{"compound": "near-interface As dangling bond with two As-Ga back bonds in Al2O3/As-terminated GaAs(001)", "system": "0.7 Å into the GaAs from interface 1, the upper As-terminated (001) face of GaAs against Al2O3, total charge 0, reaction: among the atoms of As• + NH3, a step that breaks As-As, Al-N and N-H and forms As-N, As-H and Al-N", "method": "LC-ωPBE", "remark": "one path at one site in one model; a more direct path may be much lower; the dangling bond's spin starts on another atom; more than one step, with one saddle converged; not checked against measurements", "ΔETS vs. DB⁰ + NH3(g) [eV]": 2.29}